formula & space group & case & functional & remark & result \\
\hline
α-cristobalite SiO2(101) with 4.9 single silanols per nm² & - & reaction O-H* + HfBr4 → O-HfBr3* + HBr (first ligand exchange), 1.63 nm² cell & transition-state theory on RPBE//r2SCAN+rVV10 & r2SCAN+rVV10 missed its lab check on barriers; a lower path may exist & log10 of the gas-surface reaction rate in s⁻¹ per free site at a reactant gas pressure of 1 Torr and 100 °C -12.2; log10 of the gas-surface reaction rate in s⁻¹ per free site at a reactant gas pressure of 1 Torr and 200 °C -9.8; log10 of the gas-surface reaction rate in s⁻¹ per free site at a reactant gas pressure of 1 Torr and 300 °C -8.2; log10 of the gas-surface reaction rate in s⁻¹ per free site at a reactant gas pressure of 1 Torr and 400 °C -7.0 \\
amorphous InGaZnO4 (cooled at 3 K/ps) & - & O atom (bonded to 1 In and 2 Ga; 2.97 Å from the defect) at an O vacancy holding two H (charge +2; as one H on metal and a hydroxyl; the missing O was bonded to 2 In, 1 Ga and 1 Zn; nearest metals Ga at 1.9 Å, Zn at 2.1 Å, In at 2.3 Å, In at 2.5 Å and Zn at 3.3 Å) & r2SCAN & such values missed their lab check; a learned potential made the glass & ¹⁷O quadrupole coupling constant (C_Q) 4.68 MHz; electric-field-gradient (EFG) asymmetry η 0.12 \\
aq. reaction producing H$_2$O + Si(OH)$_3$(SiH$_3$) from H$_2$O$_2$ + SiH(OH)$_2$(SiH$_3$) & - & solutes in molecular (undissociated) form, 1 M in pure water, implicit solvation only & LC-ωPBE-D3(BJ)/SMD//B3LYP-D4 & checked against only a few measurements & reaction Gibbs energy Δ$_r$G at 25 °C -448.8 kJ/mol \\
β-Si3N4 & P63/m & Be on Si's site & DD-RSH-CAM & a further charge may be stable & highest stable charge state 0.00 e; lowest stable defect charge state -2 e \\
amorphous In-Ga-Zn-O (In:Ga:Zn = 1:2:1) & - & O atom (neighbours Ga at 1.85 Å (which has 3 O), Ga at 1.86 Å (4 O), Zn at 1.99 Å (4 O); 2.88 Å from the defect) at an O vacancy (charge +1; the missing O was bonded to 1 In, 2 Ga and 1 Zn; nearest metals Ga at 1.8 Å, In at 2.4 Å, Ga at 2.4 Å, Zn at 2.4 Å and Ga at 3.5 Å) & r2SCAN & a learned potential made the glass; this form is never the stable one in HSE06 & s contribution to the local spin moment in the PAW sphere 0.005 electrons; p spin population ρ$_p$ inside the atom's PAW sphere 0.064 electrons \\
amorphous In-Zn oxide (In:Zn = 1:3) & - & O atom (bonded to 2 In and 2 Zn; 2.84 Å from the defect) at an O vacancy holding one H (charge +1; as H on metal; the missing O was bonded to 4 Zn; nearest metals Zn at 1.7 Å, Zn at 2.0 Å, Zn at 2.4 Å, Zn at 2.6 Å and Zn at 3.4 Å) & HSE06 on r2SCAN geometries & such values missed their lab check; a learned potential made the glass; includes a lasting rearrangement of the glass & ¹⁷O quadrupole coupling constant (C_Q) -2.96 MHz \\
interstitial sulfur just below the aluminum (111) surface & - & areal sulfur concentration 2.0 nm⁻², lowest-energy configuration with the atom in the first 2.15 Å below the surface & rev-vdW-DF2 & a host atom moved far off its site & signed vertical distance of S above the clean slab's top atoms -1.10 Å; r(S–nearest Al) 2.34 Å; S Bader charge -1.85 e \\
monoclinic hafnium(IV) oxide & - & aluminum-nitrogen pair (Al$_{\mathrm{Hf}}$–N$_{\mathrm{O}}$), charge +1, spin 1/2, on the O site with 3 Hf at a mean 2.08 Å, about C1 symmetry, nucleus: Hf with 6 O at 2.06 to 2.24 Å and 1 N at 2.14 Å, 2.14 Å from the atom with the most spin & r2SCAN on HSE06 geometries & this charge is never the stable one; the isotropic part lacks core polarization & A$_{iso}$(¹⁷⁷Hf) -14.7 MHz; axial hyperfine constant b of hafnium-177 with A∥ = a + 2b -0.73 MHz \\
Ge(110) with a single hydrogen atom chemisorbed on each first-layer germanium atom & - & etch step (*Ge)(*GeH)2GeF + HCl(g) → (*Ge)(*GeH)GeClF + *GeH2 (HCl breaking the Ge-Ge chain bond), in-plane cell area of 1.36 nm² & transition-state theory on HSE06-D3(BJ)//r2SCAN+rVV10 with a ωB97M-V cluster correction & r2SCAN+rVV10 missed its lab check on barriers & log₁₀[r(1 Torr, 25 °C)/s⁻¹] for reaction from the gas phase (r per free site) -29.6; log₁₀[r(1 Torr, 250 °C)/s⁻¹] for reaction from the gas phase (r per free site) -15.5; log₁₀[r(1 Torr, 600 °C)/s⁻¹] for reaction from the gas phase (r per free site) -7.8; log base 10 of the per-second reaction rate constant of the adsorbed species at 25 °C -25.0; log base 10 of the per-second reaction rate constant of the adsorbed species at 250 °C -8.9; log base 10 of the per-second reaction rate constant of the adsorbed species at 600 °C -0.3 \\
amorphous Ta2O5 with 4.7 OH per nm² & - & reaction O-H* + MoO2Cl2 → O-MoO2Cl* + HCl at a full inhibitor layer of ethanol (bound by EtOH + OH* → C2H5O* + H2O; 4.7 per nm²), less one molecule per cell,, 1.27 nm² cell, gas at 10 Pa & transition-state theory on HSE06-D3(BJ)//r2SCAN+rVV10 & not checked against measurements; from a constrained structure, not a true saddle; one patch of a glass that a learned potential made; the products lie above the transition state; the slab has a lower form; with estimated vibrations & log10 of the net rate per site in s⁻¹ at 250 °C, ignoring competing reactions 2.3; log10 of the net rate per site in s⁻¹ at 400 °C, ignoring competing reactions 1.7; log10 of the net rate per site in s⁻¹ at 550 °C, ignoring competing reactions 1.2 \\
amorphous indium gallium oxide with an atomic In:Ga ratio of 1:2 & - & Ga atom (bonded to 5 O at 1.88 to 2.08 Å), no defects, quench #2 & r2SCAN & such values missed their lab check; a learned potential made the glass & ⁷¹Ga C_Q -14.2 MHz; electric-field-gradient (EFG) asymmetry η 0.73 \\
wurtzite Al0.67Sc0.33N with Ga on 8.33% of the cation sites & - & (0001) film at +1% biaxial strain, one quasi-random Al28Sc16Ga4N48 cell, uniform polarization reversal through the layered hexagonal structure & HSE06 on r2SCAN+rVV10 geometries & not checked against measurements & polarization switching barrier 184.5 meV per formula unit \\
gaseous NbCl5(NH3) & - & name: amminepentachloroniobium & ωB97X-D3(BJ) & - & zero-point vibrational energy 1.263 eV \\
clean AlN(10$\bar{1}$0) surface after uptake of 2.2 H atoms/nm² & - & reaction 1/2 H2(g) → H(surface), cell area 0.93 nm² & r2SCAN+rVV10 & not checked against measurements & average reaction energy from zero to this coverage -0.85 eV \\
Cu & Fm-3m & jump of one solute Ta atom into a neighboring Cu vacancy, 2.53 Å jump with fractional vector 0, 0.5, 0.5 & r2SCAN & not checked against measurements; may depend on the cell's size & activation barrier for the jump 0.55 eV \\
the reaction Rh(acac)(CO)2* + O* → Rh(CH3C(O)CHC(CH2)O)(CO)2* + OH* on Rh(111) & - & acac: acetylacetonate & optB88-vdW//rev-vdW-DF2 & this method puts whole depositions too far uphill & Δ$_r$E for separately adsorbed species -0.11 eV \\
reaction GeF$_2$(OH)(g) → GeF(OH)(g) + F(g) & - & - & r2SCAN-D4//ωB97X-D3(BJ) & not checked against measurements & dissociation energy at 0 K 3.14 eV \\
epsilon1-tricopper germanide & - & top surface (001), transport within that plane at right angles to [100], monocrystalline, completely diffuse boundary scattering, cell chosen with a < b & r2SCAN + a Boltzmann size-effect model & not checked against measurements; its bulk resistivity comes from a calculation that missed its lab check & square-wire resistivity at 295 K and 5 nm linewidth 24.0 μΩ-cm; square-wire resistivity at 295 K and 10 nm linewidth 15.8 μΩ-cm; square-wire resistivity at 295 K and 20 nm linewidth 11.6 μΩ-cm \\
amorphous Al2O3 with 7.2 OH per nm² & - & reaction [C4H10O3P]* + Mo(PhEt)2 → [C4H10O3P]Mo(PhEt)* + PhEt (Mo(PhEt)2 = bis(ethylbenzene)molybdenum) at a full inhibitor layer of butylphosphonic acid (bound by BuPO3H2 + OH* → PC4H10O3* + H2O; 5.4 per nm²), less one molecule per cell,, 1.11 nm² cell, gas at 10 Pa & transition-state theory on r2SCAN+rVV10 & not checked against measurements; crowded by its periodic images; from a constrained structure, not a true saddle; one patch of a glass that a learned potential made; the products lie above the transition state; the reference layer relaxed to a lower form; the separated products may be too high; the slab has a lower form; with estimated vibrations & log10 of the net rate per site in s⁻¹ at 150 °C, ignoring competing reactions -23.9; log10 of the net rate per site in s⁻¹ at 250 °C, ignoring competing reactions -19.1; log10 of the net rate per site in s⁻¹ at 350 °C, ignoring competing reactions -16.0 \\
gas-phase reaction CH3CH2OH → C2H4 + H2O & - & - & PBE0-D3(BJ) & the same calculation in ωB97M-V missed its lab check on main-group barriers & single-step activation enthalpy at 298 K 265.5 kJ/mol; activation entropy of an individual reaction step at 298 K and 1 bar 3 J/(mol K) \\
a C dangling bond (backed by three Si) near the interface of Al2O3 on 4H-SiC(0001) & - & 0.9 Å into the 4H-SiC from interface 2, the C face, (000-1), of 4H-SiC against Al2O3, total charge +1, reaction: among the atoms of C-H + H in a bond of the channel, a step that breaks C-Si, C-H and Al-H and forms C-H and C-Al & r2SCAN + transition-state theory with a kT/h prefactor & one path at one site in one model; a more direct path may be much lower; the reactants have a lower arrangement; the same calculation in HSE06 missed its lab check & log10(k$_{forward}$ [s⁻¹]), ZPE included, at 125 °C -5.1; log10(k$_{forward}$ [s⁻¹]), ZPE included, at 400 °C 2.5 \\
MoO$_2$(CH$_3$)Br(ads) → MoO$_2$Br(ads) + CH$_3$(ads) on Mo(110) & - & - & optB88-vdW//rev-vdW-DF2 & this method puts whole depositions too far uphill & Δ$_r$E for separately adsorbed species -0.29 eV \\
fluorinated monoclinic ZrO2(-111), with 18.0 F per nm² & - & etch step *ZrF5 + *O + HF(g) + HF(g) → *ZrF5-F + *O-H + HF(g) (HF splitting its H-F bond over ZrF5 and O, with a second HF as the proton's relay), in-plane cell area of 1.33 nm² & rev-vdW-DF2//r2SCAN+rVV10 & not checked against measurements; the surface is metastable, as it has a lower form & combined adsorption energy E$_{ads}$ of both molecules in the pre-reaction complex (negative if favourable) -1.25 eV \\
CoSi$_2$ (cobalt disilicide) & Fm$\bar{3}$m & tin atom occupying a silicon lattice site & PBEsol on r2SCAN geometries & not checked against measurements & Sn impurity formation energy, referenced to bulk Sn and bulk Si 1.79 eV \\